Calculated properties

BiAsSe3 (P21/c); HSE06; calculated VBM–CBM gap 1.57 eV
CaBePF (R-3m, No. 166); r2SCAN; net magnetization 0.00 μB per atom